DFT results

compound, case, functional, remark, result
dissociation of BHOC(CF3)(CHC(CF3)(O))* into hfac* and BH* on the Ru(0001) surface, hfac: hexafluoroacetylacetonate, harmonic transition-state theory on r2SCAN+rVV10//rev-vdW-DF2, the same calculation in rev-vdW-DF2 missed its lab check on barriers, "log10 of the forward rate constant in s⁻¹ at 200 °C 1.1; log10 of the forward rate constant in s⁻¹ at 300 °C 3.1; log10 of the forward rate constant in s⁻¹ at 400 °C 4.5; common logarithm of the rate constant of the back reaction in s⁻¹ per site, at 300 °C and unit coverages 7.0"
the reaction MoI* + H* → Mo* + HI* on Mo(321), -, harmonic transition-state theory on r2SCAN+rVV10//rev-vdW-DF2, "the same calculation in rev-vdW-DF2 missed its lab check on barriers; no saddle, and the path may rise further", base-10 logarithm of the per-site forward rate constant in s⁻¹ at 200 °C and unit coverages -16.6; base-10 logarithm of the per-site forward rate constant in s⁻¹ at 300 °C and unit coverages -11.3; base-10 logarithm of the per-site forward rate constant in s⁻¹ at 400 °C and unit coverages -7.5